Simulation summary

PtNi5 in P4/mmm, (110)-oriented surface, 5.5 Å slab / HSE (remark: doubtful: it includes the strain energy of another functional's geometry) / γ_surf 1.50 J/m2
TiFe2Rh in F-43m, (110)-oriented surface, 8.3 Å slab / vdW-DF (remark: doubtful: it includes the strain energy of another functional's geometry) / γ_surf 2.07 J/m2
Y2Se3 in R-3c, (10-11)-oriented surface, 8.8 Å slab / HSE / γ_surf 0.29 J/m2
ScGeO in P4/nmm, (100)-oriented surface, 9.2 Å slab / GGA-PBEsol / γ_surf 1.11 J/m2
Tc2P3 in C2/m, (100) surface, 20.4 Å film / r²SCAN+SOC (remark: doubtful: it includes the strain energy of another functional's geometry) / γ_surf 1.30 J/m2
Y3AgZn2 in P4/mmm, (101)-oriented surface, 6.7 Å slab / GGA-PBEsol / γ_surf 1.43 J/m2
ordered FeGe0.5Si0.5 in P4/mmm, (110)-oriented surface, 9.9 Å slab / PET-OMat-S (machine-learned potential) / γ_surf 1.16 J/m2
ordered InP0.5As0.5 in Pmn2_1, (110)-oriented surface, 8.2 Å slab / HSE / γ_surf 0.79 J/m2